Simulation summary

Q: What does DFT-HSE06 give for a P monovacancy in MgP4 (space group P21/c) (site 4e at 0.4 0.61 0.1)?
A: The (0/1+) defect level above the top of the valence band is 0.68 eV, the (0/1+) defect level below the bottom of the conduction band is 0.53 eV, the (1-/0) defect level above the top of the valence band is 0.80 eV and the (1-/0) defect level below the bottom of the conduction band is 0.41 eV.

Task: estimate the r2SCAN with HSE06 band edges result for substitutional Ca on the Dy site in DyPS4 (space group I41/acd) (site 8a at 0 0.25 0.38) (remark: further charges may be stable).
Answer: zero-phonon transition energy for electron capture by the q = 0 defect 2.60 eV, E_rel (e⁻ capture at q = 0) 0.76 eV, mean phonon energy ħω for electron capture at q = 0 35 meV, lower limit on the Huang–Rhys factor for electron capture by a center of charge 0 21.4, classical electron capture barrier for charge state 0 1.11 eV and luminescence band maximum for radiative capture of an electron by the defect with charge 0 1.84 eV